compound  symmetry  case  method  remark  result
MoZr2Ge2  P4/mbm  Hf_{Zr} defect, 1 in every 12 substituted  BEEF-vdW  -  density of states within about 0.4 eV of the Fermi energy 0.393 states/eV per atom
Hf6Ga2N  P-3m1  -  rev-vdW-DF2  -  density of states within about 0.4 eV of the Fermi energy 0.810 states/eV per atom
MoTa6  R-3m  -  HSE06  -  density of states within about 0.4 eV of the Fermi energy 0.912 states/eV per atom
Ni4Ru2WVSi10  C2  -  PBEsol  -  density of states within about 0.4 eV of the Fermi energy 0.321 states/eV per atom; enthalpy of mixing ΔH_mix from the Imm2 end members WRuNi2Si5 and VRuNi2Si5 -4.576 meV atom⁻¹
AlZn2Au4Mg  R-3m  -  rev-vdW-DF2  -  density of states within about 0.4 eV of the Fermi energy 0.253 states/eV per atom
Rh8La3Sr  R3m  V_{Rh}^{0} defect (site 1 of 4), 36 atoms/cell  BEEF-vdW  -  density of states within about 0.4 eV of the Fermi energy 0.752 states/eV per atom
Sc7CBr12  R3  -  HISS  doubtful: the run may have ended in a false, metastable or unconverged electronic or spin state  density of states within about 0.4 eV of the Fermi energy 0.278 states/eV per atom
InTi2N  R-3m  Sn_{In} defect, 1 in every 7 substituted  PBEsol  -  density of states within about 0.4 eV of the Fermi energy 0.631 states/eV per atom
AuCuSn3  P-1  neutral Au-on-Cu antisite, 30-atom cell  PBEsol  -  density of states within about 0.4 eV of the Fermi energy 0.425 states/eV per atom
Sc6Ge2PS3  P-1  O_{S} defect (site 1 of 2), 1 in every 9 substituted  PBEsol  -  density of states within about 0.4 eV of the Fermi energy 0.306 states/eV per atom
Sc3CoAg2  Cmmm  -  PBEsol  -  density of states within about 0.4 eV of the Fermi energy 0.780 states/eV per atom; Voigt–Reuss–Hill shear modulus 31.88 GPa; Young's modulus (Voigt–Reuss–Hill average) 86.56 GPa; Poisson's ratio (Hill) 0.357; longitudinal acoustic velocity (polycrystalline average) 4.740 km s⁻¹; polycrystalline shear wave velocity 2.233 km s⁻¹
InPt4La2Si3  P-4m2  V_{Si}^{0} defect (4-fold site), 30 atoms/cell  HSE06  -  density of states within about 0.4 eV of the Fermi energy 0.455 states/eV per atom
TiAl3-type InPd3  -  Ag_{Pd} defect (site 1 of 2), 1 in every 24 substituted  PBEsol  -  density of states within about 0.4 eV of the Fermi energy 0.506 states/eV per atom
fct PtCo  -  Hf_{Co} defect, 1 in every 16 substituted  HSE06  -  density of states within about 0.4 eV of the Fermi energy 0.331 states/eV per atom; near-EF spin polarization -31.67 %; total spin magnetic moment of the cell 36.66 μB; highest spin magnetic moment among all atomic sites 2.451 μB
Mo8VNbSi6  C2  v_{Si}^{0} defect (next to 8 Mo, 1 Nb and 1 V), 32 atoms/cell  PBEsol  -  density of states within about 0.4 eV of the Fermi energy 0.660 states/eV per atom
MoTiN2  P6_3/mmc  Ti_{Mo}^{0} defect, 32 atoms/cell  r²SCAN  -  density of states within about 0.4 eV of the Fermi energy 0.426 states/eV per atom